Calculated properties

A Zn atom (bonded to 4 O; 3.59 Å from the defect) at interstitial H (charge -1; as H on metal; nearest metals Zn at 1.6 Å, Zn at 1.7 Å, In at 2.9 Å, In at 3.3 Å and Zn at 3.6 Å) in a-In-Zn-O (cation ratio In:Zn = 2:1) was studied in r²SCAN (remark: not checked against measurements; a learned potential made the glass; usually not the lowest form at this charge; includes a lasting rearrangement of the glass; without the cell's charged background, about 0.2 eV higher per unit of positive charge; with the core hole its sign may differ), where its Zn 1s binding energy shift without final-state effects, relative to the Zn average in the defect-free film equals -0.23 eV and its initial-state chemical shift of the Zn 1s XPS binding energy from the same atom's defect-free value equals -0.21 eV. a free-standing (112) film of 8 cation layers cut from tetragonal (P42/nmc) HfO2 (indexed on a 3.6 × 3.6 × 5.2 Å cell, with 2 × (O replaced by 2 F) on each face per 36 Å² cell) was studied in r2SCAN on r2SCAN+rVV10 geometries (remark: not checked against measurements; the bare film is only metastable; it may have no barrier to the lower form; only metastable), where its surface reaction energy for HF on the bare film, per O swapped for 2 F with H2O eliminated (negative if downhill) equals -2.872 eV. Within RPBE at r2SCAN's lattice, the P_Si–Mg_Si complex in 4H-SiC (4H polytype, charge +1, C1 symmetry) is found to have a defect bond length d_P-C (shortest) of 1.746 Å. The H_i–Y_Zr complex in HfZrO4 (Pc, #7) (net spin 1 μB at charge -1 and 0 μB at charge -2, in a metastable form at charge -1) was studied in DD-r2SCAN (remark: one charge is never the lowest (negative U); such barriers missed their lab check, and real ones can be far lower), where its classical electron trapping barrier from configuration-coordinate potential energy curves, defect charge -1 before capture equals 0.12 eV and its Marcus-theory energy barrier to electron capture, initial charge -1 equals 0.20 eV. A random distribution of Sb on the Al sublattice of Al3Sc (Pm-3m, #221) (12.0 per 100 lattice sites, or 16% of the Al sites) was studied in r2SCAN on PBEsol geometries, where its approximate Sc share of the projected DOS at the Fermi level equals 55 %, its approximate Al share of the projected DOS at the Fermi level equals 32 % and its approximate Sb share of the projected DOS at the Fermi level equals 13 %. Within HSE06 on r2SCAN geometries, Be-doped Si3Ge (P-4m2, 2.08% of Si sites substituted, 7.5×10²⁰ cm⁻³) (ordered alloy, periodic array of neutral dopants, site beside 2 Si and 2 Ge, at the undoped r2SCAN lattice, site symmetry mm2, no spin-orbit coupling) (remark: not checked against measurements; another form is close in energy, and other methods may prefer it) is found to have an E_VBM − E_F of the pure host at equal hole concentration with a homogeneous compensating background charge of 0.446 eV. Within RPBE//rev-vdW-DF2, adsorbed AlCl4 on the Al/Cu-terminated (001) facet of the η2 phase of CuAl (lattice parameters a > c > b) (remark: the same calculation in rev-vdW-DF2 missed its lab check; some starts fell apart, so it may be short-lived) is found to have a ΔE_f (vs. Al(s), HCl(g), H2(g)) of -5.23 eV. Sb_Y in cubic Y2O3 (Ia-3, #206) (on the Y site with 6 O neighbours at a mean 2.28 Å, net spin 0 μB at charge 0 and 1 μB at charge -1, in a metastable form at charge 0) was studied in r²SCAN (remark: one charge is never the lowest (negative U); one vibration describes it poorly; the host also self-traps holes; such values missed their lab check), where its emission FWHM at 0 K for hole capture in charge state -1 equals 0.45 eV. the reaction SiH3SiH2* → SiH3* + SiH2* on Si-terminated Mo3Si(110) precovered with 5.9 O per nm² (1.35 nm² cell) was studied in RPBE//rev-vdW-DF2 (remark: the layer rearranges into a higher form than its reference, and a lower one may exist; an adsorbate has partly split), where its activation energy from the adsorbed reactant equals 0.41 eV. Within HISS, interstitial O near the interface of Al2O3 on Ge(001) (6.3 Å into the amorphous Al2O3 from interface 2, the lower (001) face of Ge against Al2O3, bonded to 1 Al + 1 O at charge 0) (remark: one site in one model; shallow levels aren't counted) is found to have a single stable charge state over the full range of E_F in the Ge gap of 0.00 e. Within optB86b-vdW on r2SCAN geometries, Ir diffusing interstitially in Nb (Im-3m, #229) (remark: not checked against measurements) is found to have a highest saddle-point energy along the Ir diffusion path relative to bulk Ir of 2.21 eV. the polar Pca2₁ phase of ZrO2 with 6.25 cat.% Nd and compensating vacancies on 1.56% of O sites (clamped to the polar phase's (001) plane at 0% biaxial strain, in its own lowest orientation, one quasi-random Zr30Nd2O63 cell) was studied in r2SCAN+rVV10, where its effective CN of Nd equals 6.5, its mean bond length around Nd equals 2.351 Å, its effective CN of Zr equals 6.6, its mean bond length around Zr equals 2.144 Å, its effective CN of O equals 3.3 and its mean bond length around O equals 2.149 Å. a bilayer of GaSe-type GaInS2 (S-Ga-In-S from the bottom) on ZrS2 in AbC AbbA stacking (sites lettered from the bottom, anions in capitals, strained to a common lattice) was studied in DFT-LDA (remark: not checked against measurements), where its interlayer spacing d (between the facing atomic planes) equals 2.800 Å, its potential step ΔV (upper minus lower vacuum) equals -364.2 mV, its interlayer shear mode (SM) frequency for rigid layers equals 21.5 1/cm and its interlayer breathing mode of rigid layers equals 37.1 1/cm. Within GGA-PBEsol, the band of the rock of CH3 bonded to N (mixed with the bend of NH bonded to Hf and N; the lower in wavenumber of 2 such; one mode per cell) at the reacting site after the step O-HfCl3* + Me2NNH2 → O-HfCl2(NHNMe2)* + HCl (earlier: HfCl4 binds at O-H and loses Cl as HCl) on α-cristobalite SiO2(101) with a single-silanol density of 4.9 nm⁻² (1.6 nm² cell) (remark: not checked against measurements; the product may have lower forms) is found to have an infrared band strength per cell for out-of-plane polarisation of 0.0 km/mol. Within DD-r2SCAN, the Si_As–Cu_Ga complex in zinc-blende GaAs (in its lowest form at each charge) is found to have a defect relaxation volume in charge state -1 at E_F = E_VBM of -7.0 Å³, an Ω_rel for q = -1 with E_F at the conduction-band minimum of -25.3 Å³, a strain derivative of the defect formation energy, dE_f/dε, for biaxial tension in the (001) plane, q = -1, E_F at the VBM of 38 meV/%, a strain sensitivity of the defect formation energy under [110] uniaxial tensile stress, signed minimum over orientations (q = -1, Fermi level at VBM) of -27 meV/% and a max ∂E_form/∂ε for [110] uniaxial stress, tension positive, maximum taken over orientations, charge state q = -1, ε_F = VBM of 64 meV/%. Within HSE06 on r2SCAN+rVV10 geometries, an α-PbO2-type TiO2 supercell (12 formula units) containing 1 Sr on the Ti sublattice and 1 oxygen vacancy (lowest arrangement found, stress-free) (remark: the same calculation in r2SCAN+rVV10 missed its lab check; the rutile cell is probably only metastable; the rutile cell is partly reconstructed; the rutile cell can't hold a distortion that may lower it; the α-PbO2-type cell is partly reconstructed; these methods wrongly put other TiO2 phases below rutile; the α-PbO2-type cell's phonons weren't tested) is found to have an energy relative to rutile of -11.7 meV per formula unit. Within HSE06 ΔSCF, a Si atom (bonded to 1 O at 1.68 Å and 2 Si at 2.41 Å; 2.2 Å from the defect's centre; 0.2 Å into the Si from the interface) at an O vacancy with added 2 H (charge +2; 1.4 Å into the amorphous HfO2 from the interface) in a stack of HfO2/Si(001) interface (remark: atoms' shifts narrowly missed their lab check; one small model of the interface; the passivant doesn't stay bonded at the defect; the frozen core made Si's shifts 12% too large in test molecules) is found to have a ΔBE(Si 2p) vs. the interior mean of defect-free Si of 1.33 eV. Within RPBE//rev-vdW-DF2, the reaction 5/2 Zr(CH3)2Cp2(g) + Si2Cl6(g) + 10 H2(g) → ZrSi2(s) + 3/2 ZrCl4(g) + 15 C2H4(g) (remark: this method missed its lab check, putting depositions too far uphill) is found to have an electronic energy of reaction of -1.25 eV, a Gibbs free energy of reaction at 200 °C and 1 bar partial pressure of each gas of -3.98 eV, a Gibbs free energy of reaction at 300 °C and 1 bar partial pressure of each gas of -4.80 eV and a Gibbs free energy of reaction at 400 °C and 1 bar partial pressure of each gas of -5.56 eV. Within GGA-PBEsol, the V_Ta–Ag_Ta complex in WC-type TaN (in the lowest form on its migration path) (remark: not checked against measurements) is found to have an algebraically smallest eigenvalue of P_ij, the elastic dipole tensor (positive if the crystal expands) of -20.9 eV, an intermediate eigenvalue of the elastic dipole tensor (positive for lattice expansion) of 3.8 eV and a largest eigenvalue of the defect force-dipole tensor (positive when the defect expands the lattice) of 4.1 eV. Within LAK on r2SCAN geometries, an O atom (bonded to 2 In and 1 Ga at 1.83 to 2.28 Å) in amorphous In-Ga-Zn oxide (In:Ga:Zn = 3:2:1) (defect-free, quenched sample 7) (remark: such values missed their lab check; a learned potential made the glass) is found to have a ¹⁷O QCC (C_Q) of -3.53 MHz. Ga diffusion along the Σ7 (21-30)[0001] symmetric tilt grain boundary in hcp Ru was studied in r²SCAN (remark: this method missed its lab check; may depend on the cell's width), where its Ga_Ru–V_Ru pair migration barrier along [0001] equals 1.94 eV, its E_m of the Ga interstitial/interstitialcy along [0001] equals 1.05 eV and its E_m of the Ga interstitial/interstitialcy along [4-510] equals 3.31 eV. Within RPBE, V_O near the interface of amorphous HfO2 deposited on monolayer WS2 (3.2 Å into the amorphous HfO2 from interface 1, total charge 0, reaction: among the atoms of the O vacancy + H2, a step that breaks Hf-H and forms Hf-H) (remark: one path at one site in one model; the start was held apart, and is no minimum; not checked against measurements) is found to have an IS energy referenced to the separated reactants, neutral site and gas-phase H2 of 0.07 eV. Within r²SCAN, an O atom (bonded to 1 In and 2 Ga; 2.70 Å from the defect) at an O vacancy with two H 3.5 and 4.1 Å away (charge 0; as two H on metals; the missing O was bonded to 1 In and 2 Ga; the metals nearest to the vacant site are Ga at 2.0 Å, In at 2.0 Å, Ga at 2.3 Å, In at 3.0 Å and In at 3.5 Å) in amorphous In-Ga oxide (In:Ga = 1:2) (remark: not checked against measurements; a learned potential made the glass; with the core hole its sign may differ) is found to have an O 1s binding energy shift without final-state effects, relative to the O average in the defect-free film of 0.31 eV and an initial-state chemical shift of the O 1s XPS binding energy from the same atom's defect-free value of 0.51 eV. CH3CH2CH2N(CH3)CH3 on the (101) face of Al/Cu-terminated θ-CuAl2 was studied in r2SCAN+rVV10//rev-vdW-DF2 (remark: the same calculation in rev-vdW-DF2 missed its lab check on binding energies), where its harmonic Gibbs free energy of adsorption at 10 Pa and 200 °C equals 0.00 eV, its harmonic Gibbs free energy of adsorption at 10 Pa and 300 °C equals 0.27 eV and its harmonic Gibbs free energy of adsorption at 10 Pa and 400 °C equals 0.53 eV.